Calculated properties

Formula	Space group	System	Method	Remark	Energy of formation [eV]
Pd6AuSn12	No. 148	V_Pd^{0}, 38-atom supercell, referenced to the pure elements	DFT-PBEsol	doubtful	1.40
Ca2Ir4ZnGa3	No. 115	Zn_Ca^{0}, 30-atom supercell, referenced to the pure elements	DFT (LDA)	doubtful: it includes the strain energy of another functional's geometry	3.14
hexagonal WO3	No. 193	V_W^{0}, 24-atom host supercell, O-rich regime	DFT-r2SCAN	-	4.30
CaAg2Si2	No. 139	O_i^{0}, 25-atom supercell, referenced to the pure elements	AM05	doubtful: it includes the strain energy of another functional's geometry	-2.14
MgCrF6	No. 149	Cr_i^{0}, 24-atom supercell, referenced to the pure elements	r2SCAN+rVV10	doubtful: it includes the strain energy of another functional's geometry	-6.65
In3GaAl2P6	No. 6	Ga_In^{0} (site 2 of 3), 24-atom supercell, referenced to the pure elements	LAK	doubtful: it includes the strain energy of another functional's geometry	-0.37
Ba2Pd6AlB	C2/m	neutral H interstitial, 30-atom cell, from the pure elements	DFT-HSE06	doubtful: it includes the strain energy of another functional's geometry	0.13
CsNiF3	No. 160	V_Ni^{0} (site 2 of 2), 30-atom supercell, referenced to the pure elements	DFT-r2SCAN	doubtful: the run may have ended in a false, metastable or unconverged electronic or spin state	4.43
MgIn2SnO6	No. 146	V_Sn^{0}, 40-atom supercell, referenced to the pure elements	DFT-r2SCAN	-	11.49
Ru2InSn	No. 123	Ru_In^{0}, 32-atom supercell, referenced to the pure elements	DFT-HSE06	doubtful: it includes the strain energy of another functional's geometry	2.19
BSF	P21/m	neutral B vacancy, 24-atom cell, from the pure elements	DFT (LDA)	doubtful: it includes the strain energy of another functional's geometry	3.89
KRuTeO6	No. 149	Ru_i^{0}, 27-atom supercell, referenced to the pure elements	r2SCAN+D3(BJ)	not the ground state; doubtful: it includes the strain energy of another functional's geometry	-0.52
Mn4SnO8	No. 12	V_Mn^{0} (4-fold site), 26-atom supercell, referenced to the pure elements	DFT-PBEsol	not the ground state	3.51
La4NiGa3	No. 25	V_La^{0} (17-fold site), 32-atom supercell, referenced to the pure elements	r2SCAN+rVV10	doubtful: it includes the strain energy of another functional's geometry	2.76
HfIrRhNi	No. 47	Rh_Ni^{0}, 32-atom supercell, referenced to the pure elements	MACE-MPA-0 (machine-learned potential)	-	-0.19
MgCd2Zn4S7	No. 8	V_S^{0} (site 6 of 7), 28-atom supercell, referenced to the pure elements	MACE-MPA-0 (machine-learned potential)	-	2.97
HfRhGe	No. 157	Rh_Hf^{0}, 27-atom supercell, referenced to the pure elements	DFT-PBEsol	-	1.39
Sn5Ge9Si2	Cm	neutral Ge vacancy (site 7 of 9), 48-atom cell, from the pure elements	GAM	doubtful: it includes the strain energy of another functional's geometry	1.88
Mg14YSn	No. 187	V_Mg^{0} (next to 10 Mg and 2 Sn), 32-atom supercell, referenced to the pure elements	DFT (LDA)	doubtful: it includes the strain energy of another functional's geometry	0.95
Ag2In3Bi	No. 42	Bi_In^{0} (next to 4 Ag, 3 Bi and 8 In), 36-atom supercell, referenced to the pure elements	MACE-MPA-0 (machine-learned potential)	-	0.24
YGaGe	No. 156	Ga_Ge^{0}, 24-atom supercell, referenced to the pure elements	LAK	doubtful: it includes the strain energy of another functional's geometry	-0.41
Pt3Ag4	No. 146	Pt_Ag^{0} (site 1 of 2), 28-atom host supercell, Ag-rich regime	DFT-HSE06	doubtful: it includes the strain energy of another functional's geometry	-0.01
SrBiAsO5	No. 2	V_Sr^{0}, 32-atom supercell, referenced to the pure elements	BEEF-vdW	doubtful: it includes the strain energy of another functional's geometry	10.34
In5P2As2Sb	Cm	neutral Sb-on-In antisite (next to 3 P and 1 Sb), 30-atom cell, from the pure elements	OFR2	doubtful: it includes the strain energy of another functional's geometry	1.82
UB2	P6/mmm	neutral B vacancy, 36-atom cell, U-rich	r2SCAN+D4	doubtful: it includes the strain energy of another functional's geometry	2.64
CaBiO3	C2/c	neutral Bi vacancy (site 1 of 2), 40-atom cell, from the pure elements	DFT-PBEsol	-	5.26
SrMgPd5P2	P4/mmm	neutral Mg-on-P antisite, 36-atom cell, from the pure elements	r2SCAN-L	doubtful: it includes the strain energy of another functional's geometry	1.43
CsKZn2As2	No. 164	V_Zn^{0}, 24-atom supercell, referenced to the pure elements	r2SCAN+SOC	doubtful: it includes the strain energy of another functional's geometry	1.98
SrAu3Ag2	No. 191	Ag_Au^{0}, 36-atom supercell, referenced to the pure elements	DFT-PBEsol	-	0.29
Zr5Ga2Sb	No. 69	Zr_Ga^{0}, 32-atom supercell, referenced to the pure elements	DFT-PBEsol	-	1.93
Mg4Zn4S7Se	Pm	neutral S vacancy (site 7 of 7), 32-atom cell, from the pure elements	PET-MAD-S 1.6 (machine-learned potential)	-	4.60
Zr4TaN4	I4/m	neutral Zr vacancy, 36-atom cell, from the pure elements	r2SCAN+SOC	doubtful: it includes the strain energy of another functional's geometry	3.66